Calculated properties

Ag2Zn11Al3 in P-6m2 / r2SCAN+rVV10 / total magnetic moment per atom: 0.00 μ_B/atom
Ti3SrSiN2 in No. 129 / r²SCAN / total magnetic moment per atom: 0.00 μ_B/atom
Pt2PdBa in No. 8 / r²SCAN / total magnetic moment per atom: 0.00 μ_B/atom
BiLa2Se in No. 166 / r2SCAN+rVV10 / total magnetic moment per atom: 0.00 μ_B/atom
Sn2Zn2As3N in No. 5 / HSE06 / total magnetic moment per atom: 0.00 μ_B/atom
Be2Ni5Ta in No. 123 / r²SCAN / total magnetic moment per atom: 0.00 μ_B/atom
Pd2Ni3Co in No. 12 / r²SCAN / total magnetic moment per atom: 0.83 μ_B/atom
ordered MgIn2Se0.5S3.5 in No. 8 / r²SCAN / total magnetic moment per atom: 0.00 μ_B/atom
Sc6GeTe5 in No. 12 / r²SCAN / total magnetic moment per atom: 0.00 μ_B/atom
La4SbO4Cl2 in No. 139 / r2SCAN+rVV10 / total magnetic moment per atom: 0.00 μ_B/atom
CsSbF6 in R-3 / r²SCAN / total magnetic moment per atom: 0.00 μ_B/atom
SnInNi3S2 in No. 12 / r²SCAN / total magnetic moment per atom: 0.00 μ_B/atom